Computed values

* amorphous InGaZnO4, O atom (bonded to 2 In and 1 Ga at 1.97 to 2.08 Å), defect-free, quenched sample 2: r²SCAN with semicore states (remark: such values missed their lab check; a learned potential made the glass) ¹⁷O C_Q 3.50 MHz